Simulation summary

Within AM05, hexagonal YGaO3 in P63cm (remark: doubtful: it includes the strain energy of another functional's geometry) is found to have a ΔH<sub>f</sub> of -2.79 eV per atom.

Within PET-OMat-S (machine-learned potential), orthorhombic AuIrVNb<sub>5</sub> in Pmm2, No. 25 is found to have a polycrystalline transverse sound velocity of 2.635 km s⁻¹ and a Debye temperature Θ<sub>D</sub> from the average sound velocity of 341.1 K.